Calculated properties

## Al(CH3)F adsorbed on Mo(110)
rev-vdW-DF2 results
remark: some starts fell apart, so it may be short-lived
net Bader charge of the adsorbate: 0.02 e
adsorption-induced work function shift Δφ for a surface area of 1.12 nm² per adsorbate: -0.04 eV
highest adsorbate normal-mode frequency (harmonic approximation): 3029 cm-1

## MeSH adsorbed on amorphous SiO2 with 2.1 OSiMe3 and 2.1 OH per nm², non-dissociative adsorption, θ = 0.69 nm⁻²
r²SCAN+rVV10 results
remark: distant slab atoms move, so it may depend on the cell's size; one small patch, and a learned potential made the glass; the surface is metastable, as it has a lower form
net Bader charge of the adsorbate: 0.05 e
shift in the local vacuum level above the surface upon adsorption: -0.14 eV

## H2O adsorbed on chlorinated α-Al2O3(0001), with 5.1 terminal Cl and 5.1 bridging OH per nm², non-dissociative adsorption, θ = 0.73 nm⁻²
r²SCAN+rVV10 results
net Bader charge of the adsorbate: -0.03 e
shift in the local vacuum level above the surface upon adsorption: -0.51 eV

## cyclo[C(CH(CH3)2)CHCC(CH3)(O)CHCH] adsorbed on Ru(10-15)
rev-vdW-DF2 results
net Bader charge of the adsorbate: -1.10 e
adsorption-induced work function shift Δφ for a surface area of 1.69 nm² per adsorbate: -0.66 eV
highest adsorbate normal-mode frequency (harmonic approximation): 3031 cm-1

## MoF$_{6}$ on chlorinated r-TiO$_{2}$(110) with terminal and bridging Cl densities of 2.6 and 2.6 nm⁻², non-dissociative adsorption, θ = 0.87 nm⁻²
r²SCAN+rVV10 results
net Bader charge of the adsorbate: -0.08 e
shift in the local vacuum level above the surface upon adsorption: -0.47 eV

## SiH$_{2}$I adsorbate on the Si termination of hexagonal MoSi$_{2}$(10$\bar{1}$1)
rev-vdW-DF2 results
remark: the surface itself rearranges; some starts fell apart, so it may be short-lived
net Bader charge of the adsorbate: -0.25 e
adsorption-induced work function shift Δφ for a surface area of 1.07 nm² per adsorbate: -0.17 eV
highest adsorbate normal-mode frequency (harmonic approximation): 2138 cm-1

## HN(CH3)2 on clean Cu(100), non-dissociative adsorption, θ = 0.99 nm⁻²
r²SCAN+rVV10 results
net Bader charge of the adsorbate: 0.06 e
work function change upon adsorption: -0.97 eV

## F$_{2}$ on the (001) face of fluorinated monoclinic HfO$_{2}$ with 7.6 bridging F/nm², non-dissociative adsorption, θ = 0.95 nm⁻²
r²SCAN+rVV10 results
remark: one of several forms of this termination; the surface is metastable, as it has a lower form; at best metastable, as a reacted form is lower in r2SCAN+rVV10
net Bader charge of the adsorbate: -0.01 e
shift in the local vacuum level above the surface upon adsorption: -0.17 eV

## CHC/Ir(211) adsorption system
rev-vdW-DF2 results
net Bader charge of the adsorbate: -0.51 e
adsorption-induced work function shift Δφ for a surface area of 1.09 nm² per adsorbate: -0.19 eV
highest adsorbate normal-mode frequency (harmonic approximation): 2990 cm-1

## C$_{2}$H$_{2}$* on N-precovered Rh(111), 4.0 N nm⁻², cell cross-section 1.01 nm^2
rev-vdW-DF2 results
net Bader charge of the adsorbate: -0.23 e
adsorption-induced work function change: -0.39 eV
highest adsorbate normal-mode frequency (harmonic approximation): 3037 cm-1

## SiH$_{3}$SiH$_{2}$(ads) on TaSi$_{2}$(10$\bar{1}$2) with Si termination
rev-vdW-DF2 results
net Bader charge of the adsorbate: -0.82 e
adsorption-induced work function shift Δφ for a surface area of 1.53 nm² per adsorbate: -0.28 eV
highest adsorbate normal-mode frequency (harmonic approximation): 2152 cm-1

## CH$_{3}$C(O)N/Co(0001) adsorption system
rev-vdW-DF2 results
net Bader charge of the adsorbate: -0.92 e
adsorption-induced work function shift Δφ for a surface area of 0.85 nm² per adsorbate: -0.61 eV
highest adsorbate normal-mode frequency (harmonic approximation): 3065 cm-1

## SiHMe3 adsorbed on bare MgO(100), coverage 0.71 per nm², intact
r²SCAN+rVV10 results
net Bader charge of the adsorbate: -0.05 e
shift in the local vacuum level above the surface upon adsorption: -0.25 eV

## CH$_{3}$N(C)CH$_{2}$CH$_{2}$N(C)CH$_{2}$ on the mixed aluminum/cobalt-terminated CoAl (110) surface
rev-vdW-DF2 results
net Bader charge of the adsorbate: -1.59 e
adsorption-induced work function shift Δφ for a surface area of 0.91 nm² per adsorbate: -1.58 eV
highest adsorbate normal-mode frequency (harmonic approximation): 3040 cm-1

## CHNC/Ni(111) adsorption system
rev-vdW-DF2 results
net Bader charge of the adsorbate: -0.73 e
adsorption-induced work function shift Δφ for a surface area of 0.85 nm² per adsorbate: -0.06 eV
highest adsorbate normal-mode frequency (harmonic approximation): 2935 cm-1

## CH$_{2}$OH adsorbate on (021)-oriented C49 TiSi$_{2}$ terminated by its Si plane (lattice constants a < c < b)
rev-vdW-DF2 results
net Bader charge of the adsorbate: -0.67 e
adsorption-induced work function shift Δφ for a surface area of 1.36 nm² per adsorbate: -0.34 eV
highest adsorbate normal-mode frequency (harmonic approximation): 3460 cm-1

## CH$_{3}$F on clean Si(100)-p(2×2) with buckled dimers, non-dissociative adsorption, θ = 0.85 nm⁻²
r²SCAN+rVV10 results
net Bader charge of the adsorbate: -0.06 e
shift in the local vacuum level above the surface upon adsorption: -0.46 eV

## Co(CO) on the mixed cobalt/silicon-terminated CoSi$_{2}$ (110) surface
rev-vdW-DF2 results
net Bader charge of the adsorbate: -0.18 e
adsorption-induced work function shift Δφ for a surface area of 1.21 nm² per adsorbate: 0.08 eV
highest adsorbate normal-mode frequency (harmonic approximation): 2007 cm-1

## atomic H adsorbed on 4H-SiC(0001), with one H on each top Si atom, surface coverage 1.02 /nm²
r²SCAN+rVV10 results
remark: at best metastable, as a reacted form is lower in r2SCAN+rVV10; a bond of the surface opens
net Bader charge of the adsorbate: 0.05 e
shift in the local vacuum level above the surface upon adsorption: -0.06 eV
adsorbate magnetic moment, Hirshfeld spin analysis, magnitude: 0.03 μB